We ran perturbation theory for the dielectric response (r2SCAN) on CuMg<sub>2</sub>InSe<sub>4</sub> in I-42m and found that its electronic dielectric constant used for the polaron calculation is 6.37.
We ran r²SCAN on TiSnO<sub>4</sub> in Cmm2 and found that its electronic dielectric constant used for the polaron calculation is 5.06, its total (electronic + ionic) dielectric constant used for polaron modeling is 28.5 and its mean LO-phonon energy E<sub>LO</sub> is 80 meV.